HgIn2PbCl4 in C2/m; sX-LDA; calculated electronic band gap 1.6 eV
Ca2Al2Se5 in P-3m1, aluminum-site germanium, substituted fraction x = 1/8; r²SCAN+D3(BJ); substitutional energy 2.3 eV
Bi2CuO4 in I4/mmm; PBEsol; density of states within about 0.4 eV of the Fermi energy 0.331 states/eV per atom
Th2N2S(11-20) surface in P-3m1, d_slab = 4.0 Å; HSE06; calculated electronic band gap 2.4 eV
Bi2S3 in P-1, neutral S vacancy (2-fold site), 30-atom cell, Bi-rich; HSE06 (remark: doubtful: it includes the strain energy of another functional's geometry); energy of formation 1.0 eV
MgCd4S5 in I-4m2; HSE06; calculated width of the largest electronic gap close to EF 2.536 eV; calculated HOMO-LUMO energy gap ΔEHL 2.536 eV
Sc4PtCu2Al(11-20) surface in R-3m, d_slab = 11.5 Å; r2SCAN; mean nearest-neighbour distance 2.711 angstrom; film thickness (nucleus to nucleus) 9.495 angstrom; closest atom–atom distance 2.572 angstrom
LiSrBi in Pnma, neutral Bi vacancy, 24-atom cell; AM05 (remark: doubtful: the moment doesn't fit the electron count, so bands are partly filled on this k-mesh); calculated width of the largest electronic gap close to EF 0.469 eV; calculated HOMO-LUMO energy gap ΔEHL 0.000 eV
NbWS3Te in Pm, neutral S vacancy (site 2 of 3), 36-atom cell; r²SCAN+D3(BJ); density of states within about 0.4 eV of the Fermi energy 0.379 states/eV per atom
Fe2PdNi(100) surface in I4/mmm, d_slab = 5.4 Å; r2SCAN; density of states within about 0.2 eV of the Fermi energy 0.846 states/eV per atom; DOS spin polarization near EF -64.92 %; largest local magnetic moment (spin contribution) 3.358 Bohr magnetons
Ga5P4Sb in I-4, neutral oxygen interstitial, 30-atom simulation cell, with respect to the elemental phases; PBEsol+D3 (remark: doubtful: it includes the strain energy of another functional's geometry); energy of formation -1.5 eV
Pd8SbSe2(100) surface in C2/m, d_slab = 13.9 Å; HSE06 (remark: doubtful: the k-mesh, or the interpolation on it, may be too coarse); workfunction 4.8 eV